Calculated properties

amorphous InGaZnO4 cooled from the melt at 270 K/ps, O atom (bonded to 3 In and 1 Ga; 3.28 Å from the defect) at interstitial H (charge +1; as a hydroxyl; nearest metals Ga at 2.3 Å, Ga at 2.5 Å, In at 3.2 Å, Ga at 3.4 Å and In at 3.5 Å) by r²SCAN (remark: not checked against measurements; a learned potential made the glass; includes a lasting rearrangement of the glass; without the cell's charged background, about 0.2 eV higher per unit of positive charge; with the core hole its sign may differ) => initial-state O 1s binding-energy shift (relative to its element's mean in the defect-free film) 0.26 eV, initial-state O 1s binding-energy shift (relative to the same atom without the defect) 0.05 eV